First-principles data

## bare AlN(10-10), surface Al atom (bonded to 3 N, and to C of the adsorbate; 0.1 Å above the adsorbate-free surface's top heavy atom; one of 2 alike) beside reacted GaMe3 (split into CH3Ga (on Al and N) and 2 × CH3 (on Al)), coverage 1.08 per nm²
r2SCAN+rVV10 results
remark: other products may be lower
shortest bond length Al-N: 1.90 Å
longest bond length Al-N: 1.95 Å
bond length Al-C (to the adsorbate): 1.99 Å